First-principles data

compound  space group  case  functional  remark  result
Ge7C  P3m1  -  rSCAN  doubtful  density of states within about 0.2 eV of the Fermi energy 0.054 states/eV per atom
AlCu  P-6m2  uniaxially strained by -2% along [1-100]  DFT-LDA  -  density of states within about 0.2 eV of the Fermi energy 0.220 states/eV per atom; mean magnitude of the group velocity on the Fermi surface 8.151 10⁵ m/s; energy difference ΔE with respect to the unstrained lattice 2.509 meV/atom; σ (uniaxial, tension positive) -3.303 GPa